Computed values

Crystal; Symmetry; System; Method; Result; lab value
monoclinic CdCs4MgSn2; C2/m, monoclinic; -; GGA-PBEsol; frequency of the lowest Γ-point optical mode (negative values denote imaginary frequencies) 33.30 cm^-1; -
rhombohedral potassium cyanide; R3m, rhombohedral; under 5 GPa; HSE06+BSE; "binding energy of the first direct exciton 2.392 eV; excitation energy of the lowest-lying bright excitonic state 4.969 eV; refractive index at λ = 589 nm from the Bethe–Salpeter equation 1.713"; KCN (cubic, Fm-3m) at ambient pressure: refractive index 1.41 (at 589 nm)